{"formula": "La-doped tetragonal (P42/nmc) ZrO2 with La on 12.5% of cation sites and compensating vacancies on 3.12% of O sites", "case": "lattice-matched to the polar phase's (111) plane under +2% biaxial strain, own minimum-energy orientation, cation disorder from a single Zr28La4O62 SQS", "xc": "r2SCAN+rVV10", "remark": "the tetragonal cell is distorted, and is tetragonal only on average", "mean in-plane stress (tensile positive) [GPa]": 4.4}
{"formula": "In-Zn-O in the amorphous phase (In:Zn at. ratio 2:1)", "case": "O atom (neighbours Zn at 2.02 Å (which has 4 O), In at 2.10 Å (5 O), In at 2.14 Å (4 O), In at 2.19 Å (6 O)), pristine, quenched model 6", "xc": "HSE06 ΔSCF on r2SCAN geometries", "remark": "not checked against measurements; a learned potential made the glass", "O 1s BE shift vs. mean O BE of the defect-free film [eV]": 0.49}
{"formula": "gaseous InMe2(tBu)", "case": "name: (tert-butyl)dimethylindium", "xc": "binary-encounter-Bethe (BEB) theory on Hartree-Fock orbitals with an ωB97M-V threshold", "remark": "this method missed its lab check", "maximum total electron-impact ionization cross section [Å²]": 21.1}
{"formula": "monoclinic HfO2", "sg": "P21/c, no. 14", "case": "Tc replacing Hf, charge -2, spin 1/2, about C1 symmetry, nucleus: O with 3 Hf at 2.08 to 2.12 Å, 2.66 Å from the atom with the most spin", "xc": "DFT-HSE06", "p-orbital spin population in the atom's PAW sphere [electrons]": 0.025}
{"formula": "Ir(acac)3(ads) → Ir(CH3C(O)CC(CH3)O)(acac)2(ads) + H(ads) on NH-precovered Ir(211) (5.5 NH/nm²)", "case": "1.82 nm² cell, acac: acetylacetonate", "xc": "RPBE//rev-vdW-DF2", "remark": "the layer rearranges into a higher form than its reference, and a lower one may exist; the search may have missed a lower arrangement of the layer; the reactant is unbound in this method, so this means little", "activation barrier relative to the adsorbed reactant [eV]": 0.81}
{"formula": "GeSe2 in the amorphous state", "case": "reaction Se-Se + H2S → Se-SH + H-Se of one molecule with one Se-Se bond, one selected 2.34 Å bond with a low TS, the attacked Se bonded to 1 Se and 1 Ge, the leaving Se bonded to 1 Se and 1 Ge at 102° to the bond", "xc": "r2SCAN+rVV10", "remark": "this method missed its lab check on reaction energies; a learned potential made the glass", "reaction free energy ΔG (T = 25 °C, p = 1 bar for each gas) [eV]": 1.16, "reaction free energy ΔG (T = 400 °C, p = 1 bar for each gas) [eV]": 1.74, "reaction free energy ΔG (T = 900 °C, p = 1 bar for each gas) [eV]": 2.46}
{"formula": "clean RuO2(110) surface", "case": "ordered monolayer of the thiol C8H18S (R-SH → RS* + H*, R = octyl, H* on a surface anion), molecules packed at 3.4 per nm², 2 to a cell", "xc": "r2SCAN+rVV10 on rev-vdW-DF2 geometries", "remark": "not checked against measurements; r2SCAN+rVV10's magnetism here may be an artefact; without spin, though the layer may be magnetic", "ΔE_rxn per molecule (vs uncoated surface + gas, negative if favourable) [eV]": -2.84}
{"formula": "zircon-type ZrSiO4", "case": "P_Si–Al_Si pair, charge-state-specific ground-state geometry", "xc": "DD-r2SCAN", "remark": "not checked against measurements", "relaxation volume of the defect with charge +1, electron chemical potential at the VBM [Å³]": 3.6, "charge-state +1 relaxation volume, Fermi level pinned to the conduction band edge [Å³]": 7.9}